First-principles data

According to r²SCAN, a B_Si-S_Si pair in c-Si (charge +1, C3v symmetry, atom: the defect's S, with 3 Si as neighbours) has a maximum eigenvalue of the atom's 3×3 on-site Hessian block (all other atoms frozen) of 8.80 eV/Å², an on-site force constant along the intermediate principal axis (all other atoms fixed) of 8.69 eV/Å² and a smallest eigenvalue of the on-site force-constant matrix with all other atoms held fixed of 5.02 eV/Å². According to PBEsol ΔSCF on r2SCAN+rVV10 geometries, a C atom (in C5H2F6O2; bonded to 3 F and C; one of 2 alike) of reacted hexafluoroacetylacetone (enol) (turned into C6H5F6O2 (with CH3 from the slab, on Si)) on α-cristobalite SiO2(101) surface with 2.4 OSi(CH3)3 and 2.4 OH groups per nm² (adsorbed at an areal density of 0.61/nm²) (remark: not checked against measurements; one of several forms of this termination; other products may be lower) has a C 1s photoelectron binding-energy shift ΔE_b measured from the C of a free hexafluoroacetylacetone (Hhfac) molecule that is bonded to 3 F and C at heavy-atom distances of 1.32, 1.34, 1.35 and 1.54 Å of -1.55 eV. At the r2SCAN + T-matrix and Boltzmann transport level, interstitial Fe in zinc-blende GaAs (F-43m) (charge +1, 3 unpaired electrons, no free-carrier scattering, 1e20 defects/cm³) (remark: this method missed its lab check on dopants that give free carriers; the defect's scattering is probably a little low; leaves out scattering by the defect's spin or reorientation) shows a phonon thermal conductivity at 200 K of 32.0 W/m·K, a phonon thermal conductivity at 400 K of 18.4 W/m·K and a phonon thermal conductivity at 600 K of 13.0 W/m·K. According to transition-state theory on rev-vdW-DF2//r2SCAN+rVV10, the reaction N-H* + Mo(C6H6)2 → N-Mo(C6H6)(C6H6·H)* on amorphous Si3N4 surface with 4.3 NH2 nm⁻² and 4.3 NH nm⁻² (supercell area 1.16 nm², p_gas = 10 Pa) (remark: this method missed its lab check on sticking probabilities; a lower path may exist; an approximate top, which may be no true saddle; its edge-sharing tetrahedra may be unusually reactive; one patch of a glass that a learned potential made; the slab has a lower form) has a base-10 logarithm of the unimolecular rate constant from the adsorbed state in s⁻¹ at 250 °C of -4.6.